First-principles data

Q: What does r²SCAN+rVV10 give for an inhibitor layer of CF3COOH (bound by CF3COOH + OH* → C2O2F3* + H2O) on amorphous HfO2 with 6.7 OH per 100 Å² of surface (1.19 nm² cell, 0.8 molecules per nm²) (remark: one patch of a glass that a learned potential made)?
A: The mean O-Hf bond length to the surface is 2.25 Å, the mean Bader (QTAIM) charge of a molecule's largest adsorbed fragment is -0.80 e and the change in surface dipole moment per simulation cell from the uninhibited surface (positive when its positive end faces outward) is -0.17 e Å.